{"formula": "gaseous SrF⁺", "case": "singlet, cation of: strontium monofluoride", "xc": "ωB97X-D3(BJ)", "internuclear separation R(Sr–F) [Å]": 2.017}